First-principles data

PBE+U predicts that rhombohedral Ca3GdAl8 (R3m, no. 160) has a lattice parameter a of 5.636 Å and a lattice constant c of 27.75 Å.